Computed values

DD-RSH-CAM gives a Sr-for-Al substitution in AlInP<sub>2</sub> (space group P-4m2) a distance between Sr and its nearest neighbor P in the 0 charge state of 2.81 Å, a displacement of Sr from the lattice site in charge state 0 of 0.50 Å, a distance between Sr and its nearest neighbor P in the -1 charge state of 2.81 Å and a displacement of Sr from the lattice site in charge state -1 of 0.05 Å.